Simulation summary

* Mg8InGa5 [I-4]: r2SCAN L* (CIELAB colour) 93, redness (a*) 0.00, b* value 1, CIELAB chroma C* 1
* PaHBr2 [P6_3/mmc]: r2SCAN+rVV10 C_abs/V of a small sphere in water (400–700 nm) 4.3 μm²/μm³, C_abs/V of a small sphere in water (700–1350 nm) 14 μm²/μm³
* CaCo3Si4O12 [P1]: r2SCAN+U maximum spin moment within an atomic sphere 2.63 μ_B
* TlFe2AuCl8 [P-1]: r2SCAN+U+rVV10 avg. Bader charge (Tl) 0.81 e, avg. Bader charge (Fe) 1.60 e, avg. Bader charge (Au) 0.44 e, avg. Bader charge (Cl) -0.56 e
* YMn4Fe8 [I4/mmm]: r2SCAN Y 4d PDOS per atom integrated over occupied states 2.3, EF-referenced center of mass of the occupied Y 4d partial DOS -2.31 eV, Mn 3d PDOS per atom integrated over occupied states 5.8, EF-referenced center of mass of the occupied Mn 3d partial DOS -2.77 eV, Fe 3d PDOS per atom integrated over occupied states 6.7, EF-referenced center of mass of the occupied Fe 3d partial DOS -2.67 eV
* Sc3Mg2In [P-3m1]: r2SCAN Sc 3d PDOS per atom integrated over occupied states 2.0, EF-referenced center of mass of the occupied Sc 3d partial DOS -1.10 eV, In 5s PDOS per atom integrated over occupied states 1.3, EF-referenced center of mass of the occupied In 5s partial DOS -5.89 eV, In 5p PDOS per atom integrated over occupied states 3.2, EF-referenced center of mass of the occupied In 5p partial DOS -2.11 eV
* CrCoRh4Ga2 [P4/mmm]: r2SCAN mean atomic volume 13.3 Å3/atom
* Nb9Mo [P2_1/m]: r2SCAN closest Nb–Mo contact distance 2.77 Å, Nb–Nb nearest-neighbor distance 2.81 Å
* La4Rh3Si [Pmm2]: r2SCAN ε2 at 0.5 eV excluding the intraband (Drude) term 50, ε2 at 0.75 eV excluding the intraband (Drude) term 44, ε2 at 1 eV excluding the intraband (Drude) term 35, ε2 at 1.25 eV excluding the intraband (Drude) term 30, ε2 at 1.5 eV excluding the intraband (Drude) term 27, ε2 at 2 eV excluding the intraband (Drude) term 24
* Y2NbRh5Zn2 [P4/mbm]: r2SCAN ρλ along the worst axis 36.6 ×10⁻¹⁶ Ω m²
* Ca2MgCu2 [C2/c]: r2SCAN ρλ along the worst axis 17.7 ×10⁻¹⁶ Ω m²
* La6AlSb2 [P-62m]: r2SCAN+rVV10 net spin magnetisation including spin-orbit coupling 6.24 μB per formula unit
* TlTbIn2Cl6 [R3]: r2SCAN+rVV10 mean atomic volume 30.2 Å3/atom
* C9H10N2O5 [P-1]: r2SCAN+rVV10 shifted to the HSE06 gap direct absorption edge (α = 1 μm⁻¹) 4.75 eV, calculated optical absorption onset relative to Eg 0.17 eV, direct absorption edge (α = 10 μm⁻¹) 5.01 eV, 589 nm absorption coefficient due to k-conserving transitions 0.00 per μm, maximum theoretical PV efficiency for a 0.5-micrometer-thick absorber (direct absorption only) 0.0 %
* MgIn2Te4 [R-3m]: r2SCAN+rVV10 effective mass of electrons 0.12 mₑ
* Au8In3 [C2/m]: r2SCAN plasma frequency 7.14 eV, root mean square (RMS) electron velocity on the Fermi surface 11.5 ×10⁵ m/s, ρ0 × λ 11.4 ×10⁻¹⁶ Ω m², smallest intraband plasma frequency 6.79 eV, largest principal value of ωp 7.32 eV, product of bulk resistivity and mean free path (ρ0λ) along the optimal axis 11.0 ×10⁻¹⁶ Ω m²
* Ca5TiSn4(BO3)10 [P-1]: r2SCAN C44 71.5 GPa, C55 103 GPa, C66 45.1 GPa, C14 -6.4 GPa, C15 -6.4 GPa, C16 11.6 GPa
* NbPt12Zn3 [P4/mmm]: r2SCAN E_form -0.49 eV per atom
* Ti5Cu2Ga5 [C2/m]: r2SCAN ρλ along the worst axis 47.8 ×10⁻¹⁶ Ω m²
* MgCoB [P4/nmm]: r2SCAN avg. Bader charge (Mg) 1.57 e, avg. Bader charge (Co) -0.35 e, avg. Bader charge (B) -1.22 e
* PbFe(TeO3)2 [C2/c]: r2SCAN+U+rVV10 closest Te–O contact distance 1.87 Å, closest Fe–O contact distance 1.95 Å, closest Pb–O contact distance 2.55 Å
* CsSnH [P2_1/m]: r2SCAN+rVV10 shifted to the HSE06 gap calculated optical absorption onset relative to Eg 0.27 eV, direct absorption edge (α = 10 μm⁻¹) 1.61 eV, maximum theoretical PV efficiency for a 0.5-micrometer-thick absorber (direct absorption only) 23.8 %
* Rb2K3PuO6 [C2/m]: r2SCAN+U energy above the hull (EAH) 11 meV/atom, crystallographic density Dx 4.54 g/cm^3
* YZrMo4 [F-43m]: r2SCAN mean Bader atomic volume of yttrium 14.6 Å3, mean Bader atomic volume of zirconium 15.9 Å3, mean Bader atomic volume of molybdenum 20.8 Å3